reaction Rh(acac)(cod)* + O* → Rh(cod)* + CH3C(O)2CHC(CH3)O* on Rh(111), acac: acetylacetonate, cod: 1,5-cyclooctadiene
functional: r2SCAN+rVV10//rev-vdW-DF2
remark: the same calculation in rev-vdW-DF2 missed its lab check; the saddle is only one stage's, and another may be higher; DFT didn't follow the whole path; the slab's lower magnetic state isn't used
ETS − EIS, with the reactants adsorbed separately as the initial state: 1.39 eV

surface reaction CH₃CCHC(CH₂)O* + O* ⟶ CH₃CCHC(CH)O* + OH* on the Mo(321) slab
functional: optB88-vdW//rev-vdW-DF2
remark: the same calculation in rev-vdW-DF2 missed its lab check
ETS − EIS, with the reactants adsorbed separately as the initial state: 1.48 eV

reaction of adsorbed HF with adsorbed O to form adsorbed OH and adsorbed F on copper (111)
functional: r2SCAN+rVV10//rev-vdW-DF2
remark: the same calculation in rev-vdW-DF2 missed its lab check; a lower minimum lies just before the saddle; the top lies below the separated reactants or products
ETS − EIS, with the reactants adsorbed separately as the initial state: -0.27 eV

conversion of surface-bound CoCl₂ and BH₂ into surface-bound CoCl and BH₂Cl on Co(0001)
functional: RPBE//rev-vdW-DF2
remark: the saddle is only one stage's, and another may be higher; DFT didn't follow the whole path
ETS − EIS, with the reactants adsorbed separately as the initial state: 0.51 eV

reaction Ir(EtCp)(CO)2* + O* → Ir(CO)2* + cyclo[C(CH2CH3)(O)CHCHCHCH]* on Ir(111)
functional: r2SCAN+rVV10//rev-vdW-DF2
remark: the same calculation in rev-vdW-DF2 missed its lab check; the saddle is only one stage's, and another may be higher; a lower path, on which other bonds change too, may exist; a much lower path may exist; DFT didn't follow the whole path
ETS − EIS, with the reactants adsorbed separately as the initial state: 1.51 eV

the reaction TaNF4* + H* → TaNF3* + HF* on N-terminated ε-TaN(10-11)
functional: r2SCAN+rVV10//rev-vdW-DF2
remark: the same calculation in rev-vdW-DF2 missed its lab check; a lower path, on which other bonds change too, may exist; a much lower path may exist; a reactant or product has no intact minimum
ETS − EIS, with the reactants adsorbed separately as the initial state: 2.64 eV

elementary step Ti(NH)I₃* + H* → Ti(NH)I₂* + HI* on N/Ti-terminated TiN(100)
functional: optB88-vdW//rev-vdW-DF2
remark: the same calculation in rev-vdW-DF2 missed its lab check; only an estimate, as no saddle converged; the top lies below the separated reactants or products
ETS − EIS, with the reactants adsorbed separately as the initial state: 1.65 eV

reaction Ni(tmeda)* + O* → Ni(CH3N(CH3)CH2CHN(CH3)CH3)* + OH* on Ni(111), tmeda: tetramethylethylenediamine
functional: optB88-vdW//rev-vdW-DF2
remark: the same calculation in rev-vdW-DF2 missed its lab check; a lower minimum lies just before the saddle
ETS − EIS, with the reactants adsorbed separately as the initial state: 1.78 eV

the reaction H2O* + O* → 2 OH* on Al/Ni-terminated NiAl(110)
functional: RPBE//rev-vdW-DF2
ETS − EIS, with the reactants adsorbed separately as the initial state: 0.40 eV

AlH(CH₃)₂(ads) + TiBr₄(ads) → AlH(CH₃)₂Br(ads) + TiBr₃(ads) on Al-terminated γ-TiAl(110)
functional: r2SCAN+rVV10//rev-vdW-DF2
remark: the same calculation in rev-vdW-DF2 missed its lab check; the energy of spin polarization is rev-vdW-DF2's; the barrier may be too low, as DFT didn't follow the whole path; the slab's lower magnetic state isn't used
ETS − EIS, with the reactants adsorbed separately as the initial state: 1.54 eV

surface reaction CH₂C(O)CHCC(C)CC* + O* ⟶ CHC(O)CHCC(C)CC* + OH* on the Ru(101̄1) slab
functional: optB88-vdW//rev-vdW-DF2
remark: the same calculation in rev-vdW-DF2 missed its lab check
ETS − EIS, with the reactants adsorbed separately as the initial state: 1.25 eV

the reaction H2O* + O* → 2 OH* on Co/Si-terminated CoSi(100)
functional: r2SCAN+rVV10//rev-vdW-DF2
remark: the same calculation in rev-vdW-DF2 missed its lab check; the energy of spin polarization is rev-vdW-DF2's; a lower minimum lies just before the saddle; the slab's lower magnetic state isn't used
ETS − EIS, with the reactants adsorbed separately as the initial state: 0.09 eV

elementary step Al(N(CH₃)₂)2* + TiCl₄* → Al(N(CH₃)₂)2Cl* + TiCl₃* over Al₃Ti(110) with Al termination
functional: optB88-vdW//rev-vdW-DF2
remark: the same calculation in rev-vdW-DF2 missed its lab check
ETS − EIS, with the reactants adsorbed separately as the initial state: 0.68 eV

AlH(CH₃)₂Cl(a) + Cu(a) → AlH(CH₃)Cl(a) + Cu(CH₃)(a) on θ-CuAl₂(001) (Al-terminated)
functional: r2SCAN+rVV10//rev-vdW-DF2
remark: the same calculation in rev-vdW-DF2 missed its lab check; an adsorbate has partly split; the surface itself rearranges; further bonds break past the saddle
ETS − EIS, with the reactants adsorbed separately as the initial state: 0.86 eV

reaction H2* + F* → HF* + H* on Si/Ti-terminated C54-TiSi2(131) (axes a < b < c)
functional: rev-vdW-DF2
remark: this method missed its lab check
ETS − EIS, with the reactants adsorbed separately as the initial state: 1.51 eV

the reaction HI* + F* → HF* + I* on W(110)
functional: RPBE//rev-vdW-DF2
ETS − EIS, with the reactants adsorbed separately as the initial state: 0.14 eV